| formula | symmetry | functional | phonon-limited in-plane resistivity ρab at 300 K [uOhm cm] | e-ph resistivity at 300 K (I ∥ c) [uOhm cm] | electron-phonon coupling constant λ | electron MFP at 300 K [nm] |
|---|---|---|---|---|---|---|
| W3Mo3Al2 | R32 | r²SCAN | 25.76 | 25.60 | 0.415 | 5.596 |
| CaTi2Ga4 | I4/mmm | r²SCAN | 66.55 | 32.73 | 0.524 | 3.279 |